## SrPdZn (Imma), no spin
r²SCAN results
formation energy per atom: -0.47 eV atom⁻¹

## Bi3SeBr7 (No. 156)
r2SCAN+rVV10 results
mean atomic volume: 33.9 Å^3/atom

## OsAl3 (No. 136)
HSE results
theoretical smallest direct band-gap energy Eg,dir: 1.43 eV

## YNi2Ge3(112) surface (No. 139), ISPIN = 1
r²SCAN results
surface energy γ: 1.43 J/m^2